First-principles data

SiO2 on Si(110), interstitial H (charge +1; 3.0 Å into the amorphous SiO2 from the interface; nearest its centre are H at 0.0 Å, O at 1.0 Å and O at 1.8 Å) in a stack / PBEsol on HSE06 geometries (remark: atoms' shifts narrowly missed their lab check; one small model of the interface) / initial-state O 1s BE with the defect minus that without it, for one atom 1.0 Å from the defect center 3.25 eV / initial-state O 1s BE with the defect minus that without it, for one atom 1.8 Å from the defect center 1.30 eV / defect-induced ΔEB(Si 2p) (initial state, one atom 2.4 Å from the defect center, lower of 2 distinct values there) 1.36 eV / initial-state Si 2p core-electron binding energy shift (ΔCEBE) induced by the defect on one atom lying 2.4 Å from its centre, the higher in value of 2 classes at that radius 1.43 eV / initial-state O 1s BE with the defect minus that without it, for one atom 2.7 Å from the defect center 0.59 eV / change in O 1s binding energy on introducing the defect (initial-state model, single-atom value, 3rd highest among 3 kinds of site 2.8 Å from the defect centre) 0.55 eV